- Br1 I1 Zr1 (Cm): rVV10 Hill-averaged shear modulus GH 15.54 GPa, aggregate Young's modulus Y (VRH) 39.15 GPa, ν_VRH 0.259